First-principles data

Within evGW0@r²SCAN, Cs2Na2HfTe4 in C222 is found to have a computed lowest direct bandgap of 3.962 eV.